Simulation summary

diffusion of the interstitial O along the coincidence interface of Al-terminated θ-CuAl2(001) with O-terminated α-quartz SiO2(0001), 3:5 lattice match, 15° rotation, strains of 3.5% and -0.4% in SiO₂ by RPBE (remark: the same calculation in r2SCAN missed its lab check; an idealized interface) -> segregation energy from the same defect in bulk CuAl2 (negative if bound) -1.08 eV
silicon nitride wet-etch step in which aqueous F⁻ with NH₄⁺ breaks the Si-N bond of the model cluster Si(NH₂)₂(OH)-NH₂, 1 M pre-complexed etchant, +3 explicit H2O, associative route by LC-ωPBE-D3(BJ)/SMD//B3LYP-D4 (remark: this method missed its lab check; ωB97M-V's Si-N barriers are far below those from measured etch rates) -> Gibbs energy barrier at 25 °C (largest rise from the reactants or any minimum reached first) 34.1 kJ/mol, log10 of the Eyring rate per bond in s⁻¹ (25 °C, 1 mol/L of preassociated etchant) 6.8
(0001) surface of β-Si₃N₄ bearing 6.0 NH₂ and 6.0 NH per square nanometer, band of the rock of CH3 bonded to Si (mixed with the bend of NH bonded to two Si; the 3rd highest in wavenumber of 3 such; one mode per cell) at the reacting site after the step N-H* + SiMe3Cl → N-SiMe3* + HCl, A_cell = 1.5 nm² by rev-vdW-DF2 (remark: such values missed their lab check in r2SCAN+rVV10; the product may have lower forms; less sure, as it couples to atoms that were held) -> harmonic wavenumber 662 cm-1
monoclinic hafnium oxide (P2₁/c), complex of a substitutional F impurity at the O site and a substitutional Ba impurity at the Hf site, 3-fold Hf-coordinated O site, mean distance 2.08 Å, total magnetic moment 1 μB for q = +2 and 0 μB for q = +1 by HSE06 (remark: from an extrapolated curve; such barriers missed their lab check, and real ones can be far lower) -> classical capture barrier from the configuration-coordinate curves (electron capture at charge +2) 1.84 eV
SiH2Cl adsorbed on Si-terminated tetragonal WSi2(112) precovered with 16.9 F per nm², 1.24 nm² cell by r2SCAN+rVV10//rev-vdW-DF2 (remark: the same calculation in rev-vdW-DF2 missed its lab check on clean surfaces; the surface itself rearranges; the layer rearranges into a lower form than its reference; the layer has a lower arrangement that the search missed; may include a further rebuilding of the surface) -> formation energy (against SiH4(g), HCl(g) and H2(g)) -0.54 eV, change in adsorption energy from the clean surface (positive if weaker) 1.26 eV
Na_1 on monolayer WS₂ by transition-state theory on rev-vdW-DF2 with r2SCAN+rVV10's prefactor (remark: the same calculation in r2SCAN+rVV10 missed its lab check on barriers; only a scale, as the barrier is under 3 kT) -> rate per path of hopping in the easiest direction (25 °C) 3.1e+11 s⁻¹, rate per path of hopping in the easiest direction (100 °C) 4.7e+11 s⁻¹, rate per path of hopping in the easiest direction (250 °C) 7.5e+11 s⁻¹, rate per path of hopping in the easiest direction (400 °C) 9.8e+11 s⁻¹
V at the coincidence interface of Mo(001) with TiN(001), one solute atom per 0.79 nm², matched at 8:9 surface cells, rotated by 45°, TiN strained by -0.7% and -0.7% by r2SCAN (remark: this method missed its lab check; an idealized interface, with no sites tried inside the TiN) -> Rice-Wang change in the work of separation per solute atom (negative if embrittling) (solute on the TiN fracture surface) 3.41 eV, change in the work of separation per area (solute on the TiN fracture surface) 0.69 J/m²
P on Ge's site with added H near the interface of pseudomorphic Si0.5Ge0.5 on Si(001), 3.5 Å into the Si0.5Ge0.5 from interface 1 by HISS (remark: one site in one model; shallow levels aren't counted; the passivant doesn't stay bonded at the defect) -> stable charge with the Fermi level at the VBM of Si0.5Ge0.5 2 e, stable charge with the Fermi level at the CBM of Si0.5Ge0.5 0.00 e